Computed values

Ti3CuZn2 [#123] by HSE06 -> electronic density of states near the Fermi level (within about 0.2 eV) 0.767 states/eV per atom
HfCrN (100) [#129], 4.6 Å slab by HSE06 (remark: doubtful: this k-mesh is coarse for a metal) -> WF 3.8 eV
Ba3SiS2O3 [R3m] by PBEsol -> formation enthalpy -2.4 eV/atom
ramsdellite-type TiO2, Ca substitutional on Ti, x_Ca = 6.25% by r2SCAN (remark: doubtful) -> total spin moment per cell 2 μB
Fe5PtPdNi3 (110) [#99], 5.5 Å slab by HSE06 (remark: doubtful) -> spin polarization P close to the Fermi level -6.28 %
AgZn2AlS4 [I-42m] by HSE06 -> theoretical band-gap energy 3.1 eV
MoCoNi2Si5 (010) [#44], 7.6 Å slab by r2SCAN -> mean nearest-neighbor separation 2.309 angstrom, slab thickness d between the centres of the outermost atoms 5.895 angstrom, minimum atomic pair distance r_min 2.243 angstrom
HfNbCSn [#186] by HSE06 -> electronic density of states near the Fermi level (within about 0.2 eV) 0.441 states/eV per atom
ScRhAu2 [#139] by r2SCAN -> electronic density of states near the Fermi level (within about 0.4 eV) 0.457 states/eV per atom
In2AlPAs2 [#164], neutral In-on-Al antisite, supercell size: 24 atoms, reference: pure elements by r2SCAN -> energy of formation 0.3 eV
Zr2Ru3PdSi3 (110) [#38], 5.3 Å slab by WC -> electronic density of states near the Fermi level (within about 0.2 eV) 0.591 states/eV per atom
Co3Cu2Al2 (11-20) [#160], 5.2 Å slab by N12 -> net magnetic moment μ 0.6 μB/atom